First-principles data

[HSE06-D3//r2SCAN+rVV10] NH₃ on chlorinated m-HfO₂(1̄11) with 2.3 on-top and 6.9 bridge-bonded Cl per nm², coverage 0.76 per nm², intact (remark: not checked against measurements): adsorption energy (negative if bound) = -0.67 eV
[optB88-vdW//rev-vdW-DF2] SiH₂Cl₂/W(110) (remark: the same calculation in rev-vdW-DF2 missed its lab check; some starts fell apart, so it may be short-lived): adsorption energy (negative if bound) = -2.56 eV, formation energy (against HCl(g), SiH4(g) and H2(g)) = -4.21 eV
[optB88-vdW//rev-vdW-DF2] CH₃Cl/PtSi(011), Si-terminated, axes b < a < c (remark: the same calculation in rev-vdW-DF2 missed its lab check): adsorption energy (negative if bound) = -0.36 eV, formation energy (against CH4(g), HCl(g) and H2(g)) = 0.46 eV
[ωB97M-V//r2SCAN+rVV10] Zr(NMe2)4 adsorbed on bare Ge(100), with buckled dimers (p(2×2)), coverage 0.78 per nm², intact (remark: the same calculation in r2SCAN+rVV10 missed its lab check): adsorption energy (negative if bound) = -3.35 eV
[optB88-vdW//rev-vdW-DF2] RuCp2 adsorbed on Ru(10-15) (remark: the same calculation in rev-vdW-DF2 missed its lab check; some starts fell apart, so it may be short-lived): adsorption energy (negative if bound) = -3.31 eV, formation energy (against Ru(s), CH4(g) and H2(g)) = 8.67 eV
[rev-vdW-DF2] adsorbed C₂H₂ on clean CoSi₂(111) with a Si–Co–Si triple layer as the outermost layer, coverage 0.91 per nm², intact (remark: not checked against measurements): adsorption energy (negative if bound) = -2.59 eV
[RPBE-D3//r2SCAN+rVV10] WCp2H2 adsorbed on hydroxylated α-Al2O3(0001), with 15.3 bridging OH per nm², coverage 0.73 per nm², intact (remark: not checked against measurements): adsorption energy (negative if bound) = -1.05 eV
[RPBE-D3//r2SCAN+rVV10] AlMe3 adsorbed on AlN(10-10), with one OH on each top Al and one H on each top N, coverage 1.08 per nm², intact (remark: not checked against measurements; counts from the monomer, though the vapour can be largely dimers; the surface is metastable, as it has a lower form): adsorption energy (negative if bound) = -1.15 eV